We ran HSE06 ΔSCF on r²SCAN+rVV10 geometries on a C atom (bonded to H, 2 C and Ru, and to Hf of the surface) of intact adsorbed Ru(EtCp)2 on a-HfO2 with F coverage of 6.7 nm⁻² (adsorbed at an areal density of 0.84/nm²) (remark: its lab check passed, but had no case like this; one small patch, and a learned potential made the glass; the surface is metastable, as it has a lower form) and found that its C 1s binding energy (referenced to the vacuum level of the adsorbate-free surface, calibrated to one measured line) is 290.24 eV. When the reaction Ga(C2H5)3(g) → Ga(C2H5)2* + C2H5* (dissociative adsorption; Ga(C2H5)2 goes to the In adatom and C2H5 to the In rest atom) at an adatom and the nearest rest atom (bare In and bare In) on clean InN(0001) surface with indium adatoms in a (2×2) arrangement (cell cross-section 1.30 nm² parallel to the surface) is calculated with transition-state theory on r²SCAN+rVV10 (remark: this method missed its lab check on barriers; a barrierless path may exist; a lower path may exist), the log10 k (s⁻¹) for barrier crossing from the adsorbed state, 400 °C is 11.1, the log10 k (s⁻¹) for barrier crossing from the adsorbed state, 550 °C is 11.4 and the log10 k (s⁻¹) for barrier crossing from the adsorbed state, 700 °C is 11.7. We ran r²SCAN+rVV10//rev-vdW-DF2 on SiI2 adsorbed on Si-terminated NbSi2(10-12) precovered with 15.6 Si per nm² (1.53 nm² cell) (remark: the same calculation in rev-vdW-DF2 missed its lab check on clean surfaces; the surface itself rearranges; the layer rearranges into a lower form than its reference; an adsorbed state may be short-lived; the layer has a lower arrangement that the search missed; the layer is metastable) and found that its E_ads (negative if bound) is -2.89 eV. We ran HSE06 on r²SCAN geometries on the nearest metal to an H on metal at an O vacancy holding one H (charge -1; with two electrons trapped on metals) in amorphous Ga-Zn oxide (Ga:Zn = 1:2) (remark: such values missed their lab check; a learned potential made the glass; some sites may ionize in a larger cell; some sites include a lasting rearrangement of the glass; most sites are probably less stable than at charge +1) and found that its magnitude of the ⁶⁷Zn quadrupole coupling constant C_Q, averaged over 13 sites where the metal is Zn is 25.9 MHz, its smallest absolute ⁶⁷Zn NQCC (C_Q) of 13 sites with Zn in that position is 7.3 MHz, its highest absolute value of C_Q(⁶⁷Zn) across 13 Zn-occupied sites is 56.6 MHz, its variability (1 SD) in the magnitude of the ⁶⁷Zn QCC (C_Q) across 13 Zn-occupied sites is 13.2 MHz, its mean absolute ⁷¹Ga NQCC (C_Q) across 10 sites where that atom is Ga is 22.4 MHz and its min abs(C_Q) of ⁷¹Ga for 10 sites with Ga as that atom is 12.4 MHz. We ran LAK + Landauer transport on the Σ67 (337)[1-10] symmetric tilt grain boundary in rock-salt HfN (remark: the same calculation in r2SCAN missed its lab check on pure metals' clean boundaries) and found that its ASR (area-specific resistance) is 2.37 fΩ m², its mean electron reflectivity is 72.9 % and its Landauer G/A is 0.3080 ×10¹⁵ S/m². When a germanium–oxygen defect pair (GeAl–ON) in wurtzite aluminum nitride (charge +1, spin 1/2, about Cs symmetry, nucleus: Al with 4 N at 1.87 to 1.90 Å, 3.09 Å from the atom with the most spin, mean of 2 alike) is calculated with PBEsol on HSE06 geometries (remark: this charge is never the stable one), the site spin magnetisation (Voronoi-cell integration) is 0.013 electrons. We ran binary-encounter-Bethe (BEB) theory on G0W0 levels//ωB97X-D3(BJ) on gaseous S(OiPr)2 (name: diisopropoxosulfur) (remark: not checked against measurements) and found that its electron ionization (EI) cross-section peak energy is 76 eV. When W migration by the vacancy mechanism in Mo3Si [Pm-3n] (on Mo's site, paired with a vacancy of Mo) is calculated with r2SCAN meta-GGA, the QTAIM charge of W in the ground-state configuration is 0.27 e, the m_W, lowest-energy state is 0 μ_B, the defect-induced volume change upon relaxation, lowest-energy state is -5.9 Å3, the shortest W-Mo distance in the lowest-energy state is 2.52 Å and the shortest W-Si distance in the lowest-energy state is 2.63 Å. We ran r2SCAN meta-GGA on ordered S-for-P substitution (1 per 8 P sites) in indium(III) phosphide [#216] (neutral In8P7S supercell, space group F-43m, uniaxial tension along [111], all other stress components relaxed) (remark: not checked against measurements; earlier instabilities weren't tested) and found that its tensile σ_ideal (first true-stress peak) is 9.61 GPa, its engineering tensile strain at peak stress is 14.4 % and its Δσ_ideal/σ_ideal(pure host) is -23.7 %. When a rhodium-for-zirconium substitution (RhZr) in zirconium diboride [#191] is calculated with RPBE on r²SCAN geometries (remark: not checked against measurements; may not be converged with the cell's size), the Rh impurity formation energy, referenced to bulk Rh and bulk Zr is 4.44 eV. When the aqueous cleavage of the Al-O bond of Al(OH)2(H2O)-OAl(OH)2(H2O) (a cluster model of Al2O3) by H2O2 (keeping its O-O bond) (3 further explicit waters, etchant at 1 mol/L, a path on which the metal first binds the new group) is calculated with LC-ωPBE-D3(BJ)/SMD//B3LYP-D4 (remark: this method missed its lab check; includes the metal's uptake of water; the metal may hold too few waters; forms with a further bridge, which can be much lower, were left out), the Gibbs free energy of the reactant complex relative to the separated reactants at 25 °C is -11.9 kJ/mol, the G_rel of intermediate 2 after coordination of a new non-water ligand to the metal and before bond cleavage (25 °C, reference: separated reactants) is -5.3 kJ/mol and the relative Gibbs energy of TS3 (Al-O scission and H transfer, 25 °C, separated reactants = 0) is 38.7 kJ/mol. We ran ωB97X-D3(BJ) on the gas-phase ligand exchange CuI + SiH(CH3)3 → CuH + SiI(CH3)3 and found that its reaction entropy ΔSr (298 K, 1 bar) is -10.0 J/(mol K) and its ZPE correction to ΔH_rxn is -8.5 kJ/mol. We ran HSE06 (partly with r²SCAN force constants) + T-matrix and Boltzmann transport on interstitial nickel (Ni_i) in 3C-silicon carbide [#216] (charge state +1, 1 unpaired electron, free-carrier scattering neglected, defect concentration 1 × 10²⁰ cm⁻³, T = 300 K, RTA) (remark: the same calculation in r2SCAN missed its lab check on dopants that give free carriers; the defect's scattering is probably a little low; leaves out scattering by the defect's spin or reorientation; may not be converged in the phonon mesh) and found that its frequency below which phonons carry 50% of the heat is 2.3 THz and its phonon MFP Λ at κ_cum/κL = 50% is 1300 nm. When a single Al impurity atom in amorphous BN with sp² bonding (charge state +1, EF at midgap, averaged over the lowest-energy site of each cell) is calculated with r²SCAN+rVV10 on r²SCAN geometries (remark: not checked against measurements; the glass is a bond-switching model; the glass settled further in some cells), the solution energy with respect to elemental bulk Al is -2.72 eV and the solution energy (atomic Al reference) is -6.46 eV. When an Al atom (bonded to 4 O at 1.75 to 1.89 Å; 2.4 Å from the defect's centre; 2.2 Å into the amorphous Al2O3 from the interface at the Ga face (0001) of GaN) at an O vacancy with added H (charge +1; 0.7 Å into the amorphous Al2O3 from the interface at the Ga face (0001) of GaN) in a stack of Al2O3/GaN(0001) interface is calculated with HSE06 ΔSCF (remark: atoms' shifts narrowly missed their lab check; one small model of the interface; the glass has partly ordered; the frozen core made Al's shifts 12% off in test molecules), the core-level shift (CLS) of Al 2p from its mean binding energy inside the pristine (defect-free) amorphous Al2O3 is 0.70 eV. When the reaction Co* + Cl* + HCOOH(g) → Co(HCOO)* + HCl(g) at the added Co atom (originally bonded to 4 Cl) on CoCl2(10-14) with a single CoCl2 unit added (simulation cell with a 1.49 nm² cross-section parallel to the surface) is calculated with rev-vdW-DF2//r²SCAN+rVV10 (remark: not checked against measurements; its electronic state is in doubt), the reaction energy ΔE for taking up the ligand is -0.12 eV. We ran ωB97M-V/SMD//B3LYP-D4 with no outer waters on the [Sc(C6H6O7)(H2O)4]⁺ cation in water (distorted pentagonal bipyramidal, singlet, ligand bound by 1 alcohol OH and 2 carboxyl O, protonated at carboxyl O and coordinated alcohol O; ligand, in any protonation state: citrate) and found that its E_HOMO is -10.170 eV, its E_LUMO (possibly a diffuse state) is 0.435 eV, its gas-to-solution transfer energy (continuum solvent model) is -487.9 kJ/mol and its μ about the COM is 24.12 D. When the recoil ejection of B from the surface of substrate-free single-layer h-BN (velocity given to the outermost B atom at 50° from the outward normal, random unshadowed azimuth, B-N bonds to the surface: 3, 4.06 nm² cell, T = 0 K) is calculated with RPBE on r²SCAN geometries (remark: not checked against measurements), the energy required to fully detach neutral B without re-optimisation of any atomic positions is 15.95 eV. We ran ωB97X-D3(BJ) on the MoH(O)2I + SiH4 → MoH2(O)2 + SiH3I ligand-exchange transition state in the gas phase (reaction path with 2S+1 = 1) and found that its modulus of the imaginary frequency ω‡ is 208 cm⁻¹, its Mo–Si distance for the extra bond between the two reactants is 3.00 Å, its Mayer bond order (MBO) of the additional Mo–Si bond linking the reactants is 0.28 and its overall charge on the first reactant's atoms by Hirshfeld (stockholder) partitioning is -0.02 e. We ran optB86b-vdW on r²SCAN geometries on K dissolved in RuTi [#221] (rich limits from the elemental reference phases or the onset of spontaneous vacancy formation, neglecting secondary compound phases) (remark: the same calculation in r2SCAN missed its lab check; may not be converged with the cell's size; this route is in doubt) and found that its equilibrium activation energy Q for diffusion via Ti vacancies in the Ru-rich limit, measured from its lowest-energy site is 4.53 eV and its equilibrium Ea for Ti-vacancy-assisted diffusion from the ground-state site, Ti-rich is 6.69 eV. We ran r2SCAN meta-GGA on polar o-ZrO2 with 6.25% of the cations replaced by Sr and 3.12% of the O sites left vacant as compensation ((001) thin film, in-plane biaxial strain 0%, one Zr30Sr2O62 quasirandom supercell, homogeneous ferroelectric switching along the Pbcm path in which O²⁻ penetrates the cation planes) (remark: the same calculation in r2SCAN+rVV10 missed its lab check; real films switch at far lower fields) and found that its intrinsic Ec from the steepest slope of the path (forward) is 15.8 MV/cm and its intrinsic coercive field from the maximum slope of the switching path, backward is 15.8 MV/cm. We ran r²SCAN+rVV10 on Hf0.5Zr0.5O2:(Al,P) in the polar Pca2₁ phase, on 6.25% and 6.25% of cation sites respectively (mechanically free, single Hf14Zr14Al2P2O64 SQS, monodomain, long axis as 1, polarization as 3, sign of P taken from the fluorite reference) (remark: not checked against measurements) and found that its elastic tensor component C44 is 79 GPa, its elastic tensor component C55 is 70 GPa and its elastic tensor component C66 is 88 GPa. We ran rev-vdW-DF2 on AlH(CH3)2 on dmap-covered Al-terminated θ-CuAl2(001) (2.2 dmap per nm²) (1.83 nm² cell, dmap: 1-dimethylamino-2-propoxide) (remark: this method missed its lab check on clean surfaces; the layer rearranges into a higher form than its reference, and a lower one may exist) and found that its E_ads (negative if bound) is -1.36 eV. When Zn-doped GaP (F-43m, 6.25% of Ga sites substituted, 1.5×10²¹ cm⁻³) (periodic dopants in charge state q = 0, undoped lattice parameters from r2SCAN, w/o SOC) is calculated with HSE06 on r²SCAN geometries (remark: not checked against measurements), the L-valley energy relative to the conduction band minimum in the undoped host is 0.238 eV, the doping-induced shift of the L valley relative to the conduction band edge is -0.012 eV, the Γ-valley energy relative to the conduction band minimum in the undoped host is 0.505 eV and the doping-induced change in the conduction valley offset EΓ − Ec is -0.005 eV.